O2 adsorbed on the Ru(10-15) surface with 1.8 preadsorbed EtCp ligands per nm², simulation cell of 1.69 nm² in the surface plane
functional: optB88-vdW//rev-vdW-DF2
remark: the same calculation in rev-vdW-DF2 missed its lab check on clean surfaces; an adsorbed state may be short-lived; it may split as it lands; the clean surface's cell may differ in width
E_ads − E_ads(clean surface), positive if weaker: 0.56 eV

Al2SbAs in P-4m2, Cl_As, ordered alloy
functional: HSE06 hybrid DFT
remark: spin-orbit coupling matters here, and is left out
(2+/0) transition level above the valence band: 0.75 eV
(2+/0) transition level below the conduction band: 0.59 eV

amorphous phase of Ta3N5, reaction Ta-N + HBr → Ta-Br + H-N of one molecule with one Ta-N bond, pristine state, typical 2.12 Å bond, attacked Ta [6 N], leaving N [4 Ta, 88°, 99° and 171° to the bond]
functional: r2SCAN+rVV10
remark: a learned potential made the glass
net Bader charge of the tantalum atom under attack: 2.62 e
Bader charge on the leaving N atom: -1.54 e

polar orthorhombic (Pca21) HfO2 with Gd on 6.25% of the cation sites and F on 3.12% of the anion sites, stress-free, one quasi-random Hf30Gd2O62F2 cell, uniform polarization reversal with the polar and spacer layers swapping roles
functional: r2SCAN+rVV10
remark: not checked against measurements; another path to the same state is lower
polarisation switching barrier: 94.8 meV per formula unit